We ran DFT (LDA) on RuIr (P4/mmm) and found that its electronic DOS in a window of about ±0.2 eV centered on the Fermi energy is 0.937 states/eV per atom and its avg. Fermi velocity v_F is 6.688 10⁵ m/s.